Relaxed structures from a DFT study of interstitial H in amorphous In-Sn-Zn oxide (In:Sn:Zn = 3:1:2)

They can include metastable forms and reference structures, such as a clean host or a free molecule. Learned potentials proposed many of the starting structures, and made any amorphous part.

A periodic cell (HIn30O85Sn10Zn20, charge +1), relaxed in r2SCAN:
146
Lattice="12.2868 0 0 0 12.2868 0 0 0 12.2868" pbc="T T T"
O 3.707 3.801 0.049
In 6.891 7.953 0.25
O 8.738 0.844 0.28
O 10.486 8.197 0.298
Zn 6.942 1.505 0.353
O 3.689 9.471 0.425
O 4.288 12.227 0.446
In 2.187 11.298 0.537
O 1.815 1.261 0.619
O 10.297 4.895 0.706
Zn 3.714 1.842 0.781
O 6.863 3.381 0.769
O 7.874 6.265 0.956
O 7.029 9.925 0.967
Zn 11.027 10.157 1.187
Zn 5.182 10.665 1.237
Zn 9.731 6.771 1.385
Sn 3.543 7.671 1.498
O 1.411 7.844 1.507
O 11.059 2.074 1.622
Zn 4.255 4.542 1.697
O 5.548 7.609 1.78
O 9.432 11.071 1.777
Zn 0.767 2.176 1.938
In 9.275 0.96 2.441
O 4.613 2.56 2.369
Sn 10.669 3.951 2.436
O 7.052 1.055 2.509
O 0.464 4.215 2.504
O 1.691 11.072 2.538
O 3.179 5.939 2.576
Zn 1.182 6.02 2.628
Sn 6.688 3.128 2.773
O 8.746 3.224 2.843
O 11.643 9.395 2.804
In 7.89 9.953 2.859
O 5.739 4.923 2.984
O 8.634 8.014 2.983
In 6.974 6.606 3.098
O 10.249 5.911 3.232
Sn 1.319 9.152 3.235
O 5.748 10.568 3.17
O 3.275 8.592 3.271
O 1.588 1.802 3.718
In 10.726 7.867 3.864
O 0.6 7.301 4.073
In 6.152 0.118 4.176
Zn 4.81 9.209 4.22
In 3.766 2.341 4.277
O 10.037 0.818 4.357
O 10.959 3.536 4.394
O 8.095 11.111 4.538
In 1.714 12.121 4.477
O 4.007 0.311 4.601
O 2.924 4.137 4.622
In 4.065 5.899 4.603
O 5.613 7.393 4.626
O 6.102 2.665 4.72
In 0.825 3.559 4.757
O 7.599 5.434 4.974
O 1.767 10.042 4.981
In 9.676 4.978 5.176
In 10.19 11.239 5.164
O 10.978 9.268 5.356
Zn 10.291 2.134 5.768
O 12.146 11.776 5.82
O 8.122 8.517 5.897
Zn 0.939 6.85 5.989
O 0.446 5.04 6.144
O 5.023 9.833 6.082
Sn 6.811 3.896 6.233
O 6.225 12.222 6.234
O 2.989 6.821 6.305
O 12.216 2.377 6.411
O 8.831 3.396 6.402
In 6.863 6.988 6.371
In 7.243 10.323 6.397
O 5.182 5.275 6.478
O 10.084 6.419 6.536
O 2.177 0.485 6.573
In 0.645 9.938 6.724
In 3.993 11.664 6.678
In 9.99 8.52 7.018
O 9.499 10.675 7.073
O 0.149 8.031 7.349
O 2.737 3.518 7.387
In 4.046 8.552 7.427
Sn 0.282 0.664 7.47
O 2.646 10.086 7.58
O 6.083 2.822 7.72
Sn 3.389 5.343 7.802
Zn 6.423 0.891 7.888
In 0.596 3.883 7.893
O 7.43 5.417 7.888
O 10.555 1.039 7.976
O 6.218 8.101 8.113
O 4.536 0.438 8.436
Zn 3.284 1.988 8.392
In 9.479 5.687 8.419
O 7.242 10.892 8.419
O 0.242 11.18 8.578
O 9.145 7.801 8.727
In 9.168 11.882 8.728
O 10.986 4.237 8.848
O 3.933 7.065 8.846
O 1.127 1.889 8.852
O 1.604 5.565 8.904
O 8.023 1.415 9.094
Zn 10.013 2.465 9.139
Zn 0.74 7.389 9.117
Zn 7.256 3.23 9.179
In 5.933 6.136 9.383
Zn 1.989 10.464 9.381
O 4.266 4.711 9.604
O 4.508 9.943 9.58
Sn 6.509 9.54 9.68
O 11.601 8.541 10.051
O 1.815 8.688 10.24
H 6.815 1.357 10.329
O 3.406 1.914 10.43
O 6.863 4.533 10.485
O 9.801 11.02 10.503
Zn 11.762 11.144 10.518
In 4.538 12.157 10.535
O 9.58 5.989 10.615
Sn 9.817 8.037 10.607
In 3.76 8.319 10.744
O 2.305 11.807 10.733
Zn 4.908 3.32 10.838
O 5.85 7.762 10.763
Sn 1.423 1.571 10.869
O 6.041 1.596 10.91
O 11.867 0.781 11.02
O 9.742 3.151 10.979
O 8.105 8.962 11.02
O 6.457 11.153 10.971
In 11.364 4.676 11.066
In 2.368 5.063 11.067
O 0.875 3.516 11.169
O 0.505 6.196 11.343
In 0.438 8.223 11.911
Zn 10.462 1.614 11.987
In 8.32 4.528 12.02
O 3.421 6.678 12.009
In 8.34 11.09 12.018
O 0.233 10.361 12.24

A periodic cell (HIn30O85Sn10Zn20, charge +1), relaxed in HSE06:
146
Lattice="12.2868 0 0 0 12.2868 0 0 0 12.2868" pbc="T T T"
O 3.7 3.817 0.043
In 6.886 7.958 0.243
O 8.745 0.824 0.295
Zn 6.985 1.54 0.305
O 10.475 8.191 0.289
O 3.688 9.463 0.424
O 4.278 12.217 0.433
In 2.183 11.299 0.53
O 1.81 1.27 0.616
O 10.282 4.878 0.719
Zn 3.709 1.84 0.771
O 6.906 3.383 0.779
O 7.869 6.28 0.929
O 7.038 9.919 0.958
Zn 11.024 10.134 1.181
Zn 5.179 10.654 1.229
Zn 9.717 6.764 1.382
Sn 3.542 7.678 1.503
O 1.422 7.857 1.504
O 11.047 2.078 1.65
Zn 4.273 4.552 1.692
O 5.544 7.611 1.768
O 9.429 11.064 1.772
Zn 0.759 2.171 1.951
O 4.626 2.563 2.352
Sn 10.667 3.955 2.448
In 9.267 0.955 2.451
O 7.065 1.064 2.549
O 0.454 4.214 2.518
O 1.686 11.076 2.527
Zn 1.191 6.024 2.617
O 3.193 5.95 2.589
Sn 6.705 3.124 2.774
O 11.654 9.378 2.792
In 7.897 9.953 2.848
O 8.754 3.226 2.867
O 5.772 4.918 2.958
O 8.611 8.012 2.99
In 6.952 6.621 3.094
O 10.249 5.924 3.232
Sn 1.321 9.159 3.221
O 5.758 10.56 3.164
O 3.27 8.619 3.255
O 1.585 1.798 3.732
In 10.739 7.868 3.851
O 0.605 7.31 4.062
In 6.151 0.095 4.174
In 3.782 2.337 4.246
Zn 4.81 9.203 4.219
O 10.03 0.801 4.355
O 10.965 3.575 4.405
O 8.09 11.086 4.539
In 1.712 12.122 4.476
O 4.014 0.321 4.603
O 2.937 4.115 4.622
In 4.057 5.88 4.625
O 5.589 7.375 4.622
O 6.09 2.699 4.711
In 0.831 3.554 4.77
O 7.582 5.451 4.977
O 1.736 10.056 4.963
In 9.644 4.995 5.163
In 10.173 11.24 5.185
O 10.922 9.262 5.337
Zn 10.29 2.157 5.726
O 12.127 11.768 5.837
O 8.077 8.507 5.926
Zn 0.943 6.849 5.974
O 5.013 9.829 6.089
Sn 6.806 3.907 6.218
O 0.502 5.028 6.16
O 6.219 12.211 6.225
O 3.001 6.809 6.32
O 12.207 2.374 6.423
O 8.813 3.405 6.359
In 6.829 6.977 6.375
In 7.231 10.321 6.399
O 5.188 5.281 6.487
O 10.098 6.412 6.527
O 2.162 0.457 6.564
In 0.659 9.958 6.726
In 3.989 11.663 6.677
In 9.949 8.515 6.991
O 9.48 10.676 7.076
O 0.175 8.057 7.317
O 2.734 3.543 7.427
In 4.047 8.553 7.435
Sn 0.274 0.66 7.472
O 2.658 10.084 7.575
O 6.094 2.837 7.699
Sn 3.381 5.36 7.83
Zn 6.408 0.909 7.867
In 0.606 3.886 7.905
O 7.448 5.42 7.888
O 10.569 1.013 8.024
O 6.208 8.081 8.129
O 4.526 0.434 8.432
Zn 3.267 1.983 8.399
In 9.495 5.691 8.408
O 7.242 10.854 8.418
O 0.26 11.183 8.58
O 9.188 7.789 8.723
In 9.146 11.878 8.73
O 1.128 1.875 8.849
O 3.922 7.082 8.849
O 10.998 4.247 8.852
O 1.603 5.576 8.942
O 8.003 1.401 9.084
Zn 0.76 7.418 9.078
Zn 10.069 2.455 9.165
Zn 7.265 3.236 9.159
In 5.948 6.139 9.382
Zn 1.997 10.462 9.385
O 4.299 4.737 9.589
O 4.51 9.94 9.602
Sn 6.5 9.533 9.687
O 11.61 8.461 10.066
O 1.821 8.683 10.247
H 6.795 1.365 10.296
O 3.4 1.91 10.436
O 6.885 4.539 10.475
O 9.794 11.033 10.503
Zn 11.756 11.179 10.526
In 4.539 12.154 10.536
O 9.593 5.981 10.611
Sn 9.817 8.015 10.61
In 3.76 8.312 10.749
O 2.305 11.814 10.74
Zn 4.886 3.33 10.821
O 5.849 7.763 10.763
Sn 1.425 1.575 10.869
O 6.035 1.604 10.891
O 11.876 0.801 11.037
O 9.758 3.153 10.986
O 8.108 8.947 10.999
O 6.463 11.15 10.965
O 0.874 3.512 11.143
In 11.367 4.68 11.08
In 2.345 5.074 11.104
O 0.508 6.156 11.466
In 0.443 8.209 11.906
Zn 10.467 1.626 12.015
In 8.325 4.546 12.008
O 3.418 6.686 12.02
In 8.339 11.081 12.011
O 0.234 10.348 12.228

A periodic cell (HIn30O85Sn10Zn20, charge +1), relaxed in r2SCAN:
146
Lattice="12.2868 0 0 0 12.2868 0 0 0 12.2868" pbc="T T T"
O 3.572 3.724 0.114
O 8.743 0.836 0.264
In 6.892 7.933 0.278
O 10.524 8.212 0.319
O 3.72 9.427 0.424
In 2.2 11.26 0.501
O 4.269 12.198 0.519
O 1.824 1.24 0.603
O 10.321 4.912 0.716
O 6.904 3.421 0.778
Zn 3.707 1.78 0.931
O 7.911 6.279 0.999
O 7.027 9.91 1
Zn 11.043 10.163 1.199
Zn 5.187 10.628 1.265
Zn 9.771 6.783 1.41
Sn 3.562 7.643 1.514
O 1.425 7.824 1.52
O 11.07 2.074 1.604
Zn 4.261 4.504 1.707
O 5.561 7.575 1.804
O 9.438 11.075 1.756
Zn 0.779 2.204 1.907
In 9.283 0.959 2.443
O 4.638 2.522 2.436
Sn 10.668 3.946 2.439
O 0.472 4.204 2.509
O 1.723 11.035 2.5
O 7.109 1.048 2.615
O 3.193 5.922 2.588
Zn 1.197 6.004 2.659
Sn 6.713 3.083 2.775
O 8.768 3.201 2.834
O 11.662 9.425 2.833
In 7.923 9.952 2.873
O 5.756 4.884 2.973
O 8.669 8.015 3
In 7.009 6.558 3.107
Sn 1.342 9.132 3.241
O 5.752 10.554 3.204
O 10.291 5.915 3.261
O 3.296 8.574 3.283
O 1.628 1.793 3.704
In 10.735 7.887 3.884
O 0.617 7.316 4.083
In 6.159 0.098 4.172
Zn 4.828 9.18 4.248
O 10.14 0.789 4.333
In 3.828 2.381 4.369
O 10.956 3.506 4.388
In 1.737 12.108 4.356
O 8.159 11.104 4.547
O 2.901 4.151 4.59
In 4.072 5.902 4.625
O 5.643 7.377 4.63
O 3.95 0.312 4.687
In 0.826 3.555 4.744
O 6.089 2.695 4.781
O 7.643 5.428 4.967
O 1.83 10.075 4.968
In 9.739 4.976 5.228
In 10.273 11.244 5.182
O 11.058 9.285 5.39
Zn 10.305 2.106 5.767
O 0.023 11.827 5.816
O 8.204 8.521 5.881
Zn 0.953 6.856 6.003
O 0.305 5.083 6.062
O 5.077 9.825 6.103
O 6.269 12.213 6.21
Sn 6.83 3.937 6.309
O 2.972 6.834 6.311
In 6.92 7.011 6.342
O 12.261 2.376 6.381
O 8.845 3.373 6.405
In 7.311 10.308 6.386
O 5.135 5.247 6.477
O 10.051 6.417 6.614
In 0.696 9.939 6.719
In 4.011 11.632 6.677
O 2.358 0.624 7
In 10.054 8.509 7.052
O 9.545 10.673 7.076
O 2.611 3.605 7.283
O 0.155 8.046 7.37
Sn 0.276 0.69 7.514
In 4.121 8.563 7.505
Zn 6.677 1.072 7.641
O 2.678 10.087 7.565
O 6.047 2.862 7.787
In 0.476 3.973 7.838
Sn 3.361 5.352 7.802
O 7.398 5.466 7.796
O 10.56 1.018 7.888
O 6.259 8.039 8.109
Zn 2.946 2.023 8.269
O 7.261 10.796 8.43
O 5.002 0.029 8.517
In 9.374 5.705 8.489
O 0.275 11.18 8.58
H 5.706 11.62 8.554
In 9.202 11.857 8.739
O 10.895 4.249 8.832
O 9.14 7.856 8.764
O 8.154 1.417 8.935
O 0.884 2.028 8.914
O 1.558 5.576 8.891
O 3.955 7.013 8.852
Zn 9.886 2.509 9.008
Zn 0.735 7.409 9.144
In 5.938 6.048 9.369
Zn 2.047 10.46 9.381
Zn 6.962 2.869 9.547
O 4.546 9.767 9.491
O 4.204 4.683 9.64
Sn 6.545 9.43 9.698
O 11.617 8.654 10.07
O 3.288 1.849 10.166
O 1.843 8.679 10.251
O 7.056 4.59 10.385
O 9.783 10.978 10.519
Zn 11.76 11.032 10.502
O 9.627 6.043 10.645
Sn 9.846 8.087 10.63
O 2.392 11.784 10.73
In 4.609 12.272 10.655
Zn 4.615 3.221 10.832
O 5.881 7.673 10.781
In 3.785 8.255 10.754
Sn 1.367 1.563 10.873
O 5.88 1.763 10.863
O 9.735 3.131 10.977
O 6.415 11.089 10.975
O 11.879 0.671 11.069
In 11.338 4.651 11.052
In 2.306 5.069 11.087
O 8.106 8.945 11.071
O 0.843 3.505 11.262
O 0.465 6.215 11.289
In 0.46 8.219 11.93
Zn 10.481 1.605 11.957
In 8.348 4.585 12.018
O 3.409 6.634 12.031
In 8.301 11.091 12.029
Zn 7.119 1.709 12.26
O 0.263 10.339 12.259

A periodic cell (HIn30O85Sn10Zn20, charge +1), relaxed in HSE06:
146
Lattice="12.2868 0 0 0 12.2868 0 0 0 12.2868" pbc="T T T"
O 3.571 3.741 0.115
O 8.733 0.819 0.276
In 6.893 7.939 0.266
O 10.507 8.201 0.303
O 3.72 9.421 0.418
In 2.199 11.262 0.492
O 4.27 12.196 0.51
O 1.826 1.249 0.601
O 10.302 4.888 0.726
O 6.958 3.407 0.796
Zn 3.709 1.782 0.927
O 7.902 6.291 0.973
O 7.045 9.905 0.985
Zn 11.039 10.143 1.187
Zn 5.188 10.614 1.25
Zn 9.758 6.769 1.401
Sn 3.562 7.651 1.518
O 1.438 7.835 1.512
O 11.057 2.075 1.631
Zn 4.271 4.515 1.712
O 5.559 7.586 1.789
O 9.438 11.074 1.753
Zn 0.771 2.194 1.92
O 4.653 2.526 2.427
Sn 10.669 3.947 2.45
In 9.276 0.958 2.453
O 0.464 4.203 2.522
O 1.71 11.039 2.484
O 3.207 5.938 2.609
Zn 1.205 6.008 2.647
O 7.12 1.059 2.664
Sn 6.73 3.087 2.786
O 11.671 9.397 2.809
O 8.778 3.206 2.873
O 5.788 4.883 2.943
In 7.936 9.951 2.858
O 8.646 8.013 3.009
In 6.984 6.577 3.102
Sn 1.339 9.136 3.221
O 5.765 10.542 3.192
O 10.288 5.927 3.251
O 3.291 8.611 3.26
O 1.62 1.786 3.717
In 10.742 7.887 3.866
O 0.62 7.326 4.07
In 6.164 0.064 4.171
Zn 4.827 9.173 4.247
O 10.121 0.778 4.339
In 3.851 2.371 4.348
In 1.735 12.105 4.341
O 10.965 3.55 4.4
O 8.151 11.075 4.548
O 2.919 4.124 4.598
O 5.615 7.359 4.627
O 3.951 0.311 4.684
In 4.059 5.884 4.658
O 6.077 2.733 4.779
In 0.834 3.552 4.759
O 1.795 10.089 4.945
O 7.612 5.446 4.968
In 9.684 4.987 5.195
In 10.255 11.251 5.202
O 11.005 9.288 5.361
Zn 10.309 2.133 5.736
O 0.015 11.827 5.828
O 8.159 8.506 5.913
Zn 0.958 6.863 5.987
O 0.379 5.072 6.085
O 5.068 9.821 6.109
O 6.263 12.204 6.201
Sn 6.822 3.948 6.306
O 2.98 6.826 6.328
In 6.879 6.999 6.349
O 12.256 2.376 6.391
O 8.823 3.385 6.364
In 7.3 10.302 6.39
O 5.141 5.259 6.497
O 10.075 6.404 6.58
In 0.704 9.962 6.716
In 4.009 11.634 6.674
O 2.359 0.617 7.005
In 10.026 8.497 7.016
O 9.528 10.668 7.077
O 2.612 3.633 7.33
O 0.162 8.079 7.333
Sn 0.276 0.692 7.516
In 4.128 8.578 7.527
Zn 6.674 1.068 7.633
O 2.684 10.092 7.553
O 6.06 2.861 7.769
Sn 3.348 5.374 7.833
O 7.415 5.465 7.799
O 10.577 0.995 7.924
In 0.487 3.976 7.852
O 6.258 8.024 8.127
Zn 2.936 2.021 8.269
O 7.254 10.781 8.429
O 5 0.014 8.518
In 9.4 5.7 8.457
O 0.291 11.187 8.583
H 5.707 11.615 8.554
O 9.192 7.827 8.748
In 9.193 11.851 8.734
O 10.905 4.251 8.832
O 8.159 1.409 8.922
O 0.888 2.018 8.915
O 1.55 5.598 8.929
O 3.953 7.029 8.855
Zn 9.917 2.488 9.033
Zn 0.744 7.444 9.102
In 5.949 6.051 9.372
Zn 2.057 10.463 9.382
Zn 6.964 2.87 9.53
O 4.545 9.749 9.492
O 4.223 4.709 9.633
Sn 6.536 9.428 9.7
O 11.62 8.581 10.079
O 3.284 1.851 10.174
O 1.849 8.675 10.253
O 7.043 4.586 10.394
O 9.782 11.004 10.516
Zn 11.759 11.075 10.512
O 9.628 6.021 10.632
Sn 9.845 8.05 10.625
In 4.615 0.001 10.659
O 2.404 11.789 10.736
Zn 4.603 3.239 10.824
O 5.879 7.678 10.783
In 3.784 8.248 10.76
Sn 1.373 1.573 10.876
O 5.874 1.775 10.858
O 9.749 3.129 10.98
O 8.113 8.934 11.036
O 6.413 11.082 10.97
O 11.894 0.694 11.092
In 11.337 4.65 11.064
In 2.288 5.081 11.123
O 0.844 3.505 11.241
O 0.463 6.177 11.406
In 0.46 8.207 11.92
Zn 10.476 1.609 11.982
In 8.347 4.591 12.008
O 3.409 6.642 12.043
In 8.303 11.086 12.016
Zn 7.124 1.715 12.246
O 0.266 10.327 12.242

A periodic cell (HIn30O85Sn10Zn20, charge +1), relaxed in r2SCAN:
146
Lattice="12.2868 0 0 0 12.2868 0 0 0 12.2868" pbc="T T T"
O 3.591 3.888 0.081
O 8.786 0.846 0.234
In 6.893 7.958 0.234
O 10.488 8.221 0.288
O 3.655 9.542 0.442
In 2.048 11.249 0.538
O 4.61 0.132 0.636
O 1.823 1.217 0.62
O 6.937 3.398 0.682
O 10.332 4.934 0.689
Zn 3.584 1.997 0.813
O 7.899 6.308 0.961
O 7.023 9.92 0.976
H 5.37 0.521 1.108
Zn 10.973 10.143 1.19
Zn 5.149 10.502 1.315
Zn 9.758 6.8 1.397
Sn 3.52 7.691 1.503
O 1.396 7.859 1.513
O 11.079 2.076 1.588
Zn 4.269 4.596 1.704
O 5.528 7.63 1.754
O 9.401 11.092 1.759
Zn 0.748 2.132 1.961
O 4.616 2.577 2.342
In 9.254 0.98 2.418
Sn 10.683 3.956 2.407
O 0.48 4.22 2.493
O 1.689 11.09 2.549
O 7.061 1.028 2.561
O 3.181 5.975 2.6
Sn 6.707 3.078 2.678
Zn 1.18 6.025 2.663
O 8.769 3.201 2.784
O 11.632 9.408 2.805
O 5.796 4.902 2.894
In 7.895 9.966 2.875
O 8.645 8.029 2.986
In 6.986 6.597 3.078
O 10.273 5.925 3.219
O 5.761 10.564 3.205
O 3.275 8.646 3.254
Sn 1.307 9.17 3.258
O 1.619 1.804 3.706
In 10.72 7.879 3.882
O 0.607 7.324 4.085
In 6.193 0.131 4.217
Zn 4.806 9.206 4.246
O 10.092 0.809 4.312
In 3.839 2.371 4.295
O 10.967 3.544 4.364
In 1.746 12.148 4.503
O 4.027 0.327 4.614
O 2.933 4.143 4.596
In 4.052 5.916 4.631
O 5.615 7.388 4.596
O 8.122 11.121 4.556
O 6.108 2.7 4.694
In 0.84 3.565 4.734
O 7.614 5.441 4.936
O 1.788 10.065 4.991
In 9.693 4.988 5.168
In 10.222 11.251 5.168
O 11.018 9.28 5.363
Zn 10.311 2.133 5.726
O 12.186 11.783 5.829
O 8.153 8.535 5.873
Zn 0.941 6.868 6.009
O 0.433 5.06 6.106
O 5.052 9.832 6.088
Sn 6.837 3.908 6.252
O 2.979 6.845 6.309
In 6.883 7.01 6.324
O 6.242 12.218 6.261
O 12.24 2.388 6.376
O 8.861 3.398 6.371
In 7.276 10.327 6.412
O 5.155 5.271 6.462
O 10.095 6.428 6.537
O 2.216 0.537 6.616
In 4.026 11.67 6.677
In 0.677 9.952 6.752
In 10.016 8.522 7.015
O 9.531 10.673 7.076
O 2.716 3.54 7.371
O 0.152 8.049 7.377
Sn 0.293 0.685 7.469
In 4.08 8.58 7.463
O 2.669 10.115 7.573
O 6.07 2.837 7.713
Sn 3.396 5.35 7.796
O 7.421 5.477 7.77
Zn 6.467 0.916 7.897
O 10.602 1.029 7.942
In 0.569 3.91 7.857
O 6.248 8.099 8.097
Zn 3.23 1.96 8.31
O 4.543 0.467 8.417
In 9.422 5.694 8.416
O 7.264 10.898 8.432
O 0.332 11.207 8.605
O 9.147 7.824 8.721
In 9.2 11.896 8.719
O 10.946 4.242 8.812
O 3.939 7.065 8.841
O 1.085 1.932 8.856
O 1.6 5.572 8.886
O 8.15 1.445 8.957
Zn 9.888 2.519 9.004
Zn 0.738 7.422 9.147
In 5.965 6.142 9.338
Zn 7.01 3.004 9.403
Zn 2.104 10.52 9.405
O 4.516 9.887 9.49
O 4.264 4.747 9.626
Sn 6.508 9.542 9.665
O 11.592 8.699 10.058
O 1.819 8.729 10.257
O 3.314 1.935 10.402
O 7.039 4.657 10.37
In 4.658 0.045 10.514
O 9.775 11.027 10.511
Zn 11.738 11.024 10.453
O 9.634 6.045 10.603
Sn 9.824 8.094 10.589
O 5.935 1.835 10.715
In 3.769 8.326 10.723
O 5.847 7.767 10.756
O 2.522 11.771 10.841
Sn 1.386 1.593 10.863
Zn 4.719 3.326 10.852
O 9.738 3.138 10.967
In 11.341 4.67 11.02
In 2.315 5.12 11.034
O 8.093 8.986 11.014
O 6.402 11.164 10.976
O 11.925 0.672 11.057
O 0.844 3.532 11.206
O 0.456 6.255 11.218
Zn 10.522 1.611 11.934
In 0.429 8.233 11.918
Zn 7.284 1.788 11.986
In 8.364 4.631 11.979
O 3.368 6.727 12.009
In 8.299 11.107 12.019
O 0.192 10.351 12.251

A periodic cell (HIn30O85Sn10Zn20, charge +1), relaxed in HSE06:
146
Lattice="12.2868 0 0 0 12.2868 0 0 0 12.2868" pbc="T T T"
O 3.589 3.898 0.082
O 8.779 0.826 0.236
In 6.889 7.965 0.226
O 10.473 8.214 0.273
O 3.658 9.54 0.442
In 2.032 11.243 0.526
O 4.644 0.145 0.643
O 1.828 1.224 0.62
O 6.987 3.383 0.696
O 10.307 4.91 0.698
Zn 3.594 1.997 0.807
O 7.889 6.322 0.929
O 7.035 9.92 0.958
H 5.382 0.542 1.132
Zn 10.968 10.118 1.173
Zn 5.155 10.508 1.3
Zn 9.741 6.786 1.381
Sn 3.523 7.705 1.511
O 1.412 7.878 1.506
O 11.07 2.08 1.61
Zn 4.277 4.609 1.709
O 5.527 7.646 1.747
O 9.4 11.086 1.749
Zn 0.745 2.128 1.969
O 4.63 2.587 2.335
In 9.248 0.974 2.419
Sn 10.683 3.958 2.414
O 0.471 4.222 2.503
O 1.682 11.093 2.533
O 7.07 1.041 2.601
Zn 1.188 6.031 2.645
O 3.195 5.992 2.619
Sn 6.726 3.084 2.683
O 8.781 3.195 2.811
O 11.645 9.389 2.78
O 5.838 4.902 2.852
In 7.903 9.967 2.857
O 8.618 8.029 2.985
In 6.962 6.616 3.075
O 10.267 5.937 3.211
O 3.267 8.672 3.246
Sn 1.306 9.177 3.241
O 5.772 10.553 3.197
O 1.606 1.802 3.721
In 10.728 7.881 3.852
O 0.608 7.334 4.068
In 6.189 0.101 4.211
Zn 4.806 9.2 4.248
O 10.082 0.792 4.306
In 3.862 2.373 4.274
O 10.976 3.588 4.371
O 8.114 11.098 4.55
In 1.74 12.153 4.501
O 4.034 0.341 4.617
O 2.943 4.123 4.599
O 5.586 7.369 4.595
O 6.096 2.744 4.686
In 4.028 5.908 4.667
In 0.845 3.56 4.751
O 7.591 5.459 4.935
O 1.749 10.086 4.968
In 9.654 5.007 5.145
In 10.206 11.253 5.181
O 10.952 9.276 5.327
Zn 10.307 2.164 5.669
O 8.107 8.522 5.899
O 12.163 11.776 5.856
Zn 0.936 6.87 5.988
O 0.491 5.047 6.127
O 5.043 9.831 6.098
Sn 6.831 3.923 6.242
O 6.239 12.207 6.249
O 8.84 3.406 6.318
O 2.978 6.836 6.331
In 6.846 6.997 6.33
O 12.219 2.386 6.395
In 7.267 10.325 6.408
O 5.156 5.284 6.481
O 10.111 6.417 6.519
O 2.198 0.513 6.599
In 4.022 11.676 6.676
In 0.694 9.978 6.754
In 9.981 8.513 6.979
O 9.512 10.671 7.071
O 0.163 8.084 7.332
O 2.706 3.569 7.418
Sn 0.287 0.684 7.478
In 4.09 8.597 7.491
O 2.679 10.121 7.565
O 6.082 2.846 7.692
Sn 3.377 5.374 7.828
O 7.439 5.473 7.768
Zn 6.461 0.932 7.869
In 0.571 3.913 7.874
O 10.631 0.992 8.026
O 6.243 8.067 8.117
Zn 3.223 1.968 8.327
O 4.537 0.468 8.413
In 9.441 5.693 8.396
O 7.267 10.858 8.428
O 0.359 11.21 8.62
O 9.191 7.806 8.709
In 9.182 11.882 8.716
O 10.951 4.245 8.817
O 3.929 7.078 8.845
O 8.148 1.433 8.935
O 1.104 1.914 8.857
O 1.584 5.597 8.932
Zn 9.915 2.496 9.036
Zn 0.753 7.461 9.095
In 5.974 6.139 9.338
Zn 7.012 3.004 9.385
Zn 2.124 10.518 9.412
O 4.519 9.854 9.482
O 4.283 4.769 9.615
Sn 6.502 9.527 9.665
O 11.605 8.594 10.063
O 1.828 8.72 10.261
O 3.317 1.933 10.419
O 7.035 4.653 10.37
In 4.673 0.065 10.513
O 9.777 11.026 10.504
Zn 11.739 11.079 10.458
O 9.636 6.029 10.594
Sn 9.822 8.065 10.584
O 5.936 1.848 10.709
In 3.771 8.312 10.731
Zn 4.714 3.347 10.846
O 5.848 7.765 10.758
Sn 1.395 1.605 10.869
O 2.555 11.769 10.856
O 9.749 3.135 10.973
In 11.339 4.67 11.035
O 8.096 8.971 10.987
O 6.399 11.156 10.959
O 11.946 0.693 11.089
In 2.293 5.13 11.08
O 0.841 3.526 11.182
O 0.461 6.198 11.376
In 0.432 8.215 11.907
Zn 10.521 1.617 11.96
Zn 7.289 1.789 11.979
In 8.358 4.638 11.968
O 3.377 6.732 12.028
In 8.299 11.099 12.001
O 0.193 10.335 12.225
